DFT results

| Formula | Theory | Remark | 0 K thermochemical threshold energy [eV] |
|---|---|---|---|
| gas-phase electron–GaH2I collision process yielding the GaH2⁺ fragment ion, a neutral I atom and 2 free electrons | ωB97M-V//ωB97X-D3(BJ) | not checked against measurements | 10.15 |
| process SbCl2I(g) + e⁻ → SbClI(g) + Cl⁺(g) + 2e⁻ | PBE0-D3(BJ)//ωB97X-D3(BJ) | not checked against measurements | 16.24 |
| CCl⁻ + Cl dissociation channel of electron attachment to an isolated CCl2 molecule | B2GP-PLYP-D3(BJ)//ωB97X-D3(BJ) | not checked against measurements | 2.03 |
| gas-phase electron-impact reaction e + Cu(OAc) → Cu + OAc⁺ + 2e with rearrangement of the cation | CCSD(T)//ωB97X-D3(BJ) | not checked against measurements | 11.34 |
| the gas-phase dissociative electron attachment e⁻ + InOBr → InO⁻ + Br | ωB97M-V//ωB97X-D3(BJ) | not checked against measurements | 0.44 |
| AlBrI⁻ + I dissociation channel of electron attachment to an isolated AlBrI2 molecule | ωB97M-V//ωB97X-D3(BJ) | not checked against measurements | 0.66 |
| process CuF(OH)(g) + e⁻ → Cu(OH)(g) + F⁺(g) + 2e⁻ | B2GP-PLYP-D3(BJ)//ωB97X-D3(BJ) | not checked against measurements; the double hybrid and the other functionals disagree | 20.57 |
| gas-phase DEA channel BBr3(CO) + e⁻ → BBr3⁻ + CO | PBE0-D3(BJ)//ωB97X-D3(BJ) | not checked against measurements | -0.70 |
| gas-phase dissociative ionization e⁻ + RhMeF → RhMe⁺ + F + 2 e⁻ | ωB97M-V//ωB97X-D3(BJ) | not checked against measurements | 11.56 |
| gas-phase DEA channel Cu(OAc) + e⁻ → Cu⁻ + OAc | PBE0-D3(BJ)//ωB97X-D3(BJ) | not checked against measurements | 2.08 |
| the gas-phase dissociative ionization e⁻ + WSF2 → WF2 + S⁺ + 2 e⁻ | CCSD(T)//ωB97X-D3(BJ) | not checked against measurements; a ground state's spin is unsure | 15.60 |
| process IrH2Cl(g) + e⁻ → IrHCl(g) + H⁺(g) + 2e⁻ | B2GP-PLYP-D3(BJ)//ωB97X-D3(BJ) | not checked against measurements | 16.66 |
| the gas-phase ion-pair formation e⁻ + WO2(NMe2)2 → WO2(NMe2)⁻ + NMe2⁺ + e⁻ | PBE0-D3(BJ)//ωB97X-D3(BJ) | not checked against measurements; a ground state's spin is unsure; the ion is taken intact, though it has a lower isomer | 10.84 |
| dissociative electron attachment to gas-phase MoCl3(NH2) forming NH2⁻ and MoCl3 | B2GP-PLYP-D3(BJ)//ωB97X-D3(BJ) | not checked against measurements | 2.50 |
| polar dissociation of an isolated SeHI molecule to SeI⁺ and H⁻ by electron impact | r2SCAN-D4//ωB97X-D3(BJ) | not checked against measurements | 10.85 |
| process PbOCl(g) + e⁻ → PbO(g) + Cl⁺(g) + 2e⁻ | PBE0-D3(BJ)//ωB97X-D3(BJ) | not checked against measurements | 15.09 |
| gas-phase dissociative electron attachment e⁻ + GeH3(OiPr) → GeH2(OiPr)⁻ + H | B2GP-PLYP-D3(BJ)//ωB97X-D3(BJ) | not checked against measurements | 1.67 |
| gas-phase dissociative ionization e⁻ + SnMe2Br → SnMeBr⁺ + CH3 + 2 e⁻ | PBE0-D3(BJ)//ωB97X-D3(BJ) | not checked against measurements | 9.72 |
| the gas-phase dissociative electron attachment e⁻ + OsBr3 → OsBr2 + Br⁻ | r2SCAN-D4//ωB97X-D3(BJ) | not checked against measurements | -0.15 |
| loss of I⁻ from CoI(CO) on gas-phase electron attachment to leave neutral Co(CO) | B2GP-PLYP-D3(BJ)//ωB97X-D3(BJ) | not checked against measurements | 0.82 |
| the gas-phase dissociative electron attachment e⁻ + GaClI2 → GaI2⁻ + Cl | B2GP-PLYP-D3(BJ)//ωB97X-D3(BJ) | not checked against measurements | 0.86 |
| the gas-phase dissociative electron attachment e⁻ + B(O)H → BO + H⁻ | ωB97M-V//ωB97X-D3(BJ) | not checked against measurements | 4.09 |
| polar dissociation of an isolated TeHBr molecule to TeH⁺ and Br⁻ by electron impact | B2GP-PLYP-D3(BJ)//ωB97X-D3(BJ) | not checked against measurements | 7.74 |
| gas-phase ion-pair formation e⁻ + SiF(OMe)3 → SiF(OMe)2⁺ + OCH3⁻ + e⁻ | B2GP-PLYP-D3(BJ)//ωB97X-D3(BJ) | not checked against measurements | 10.62 |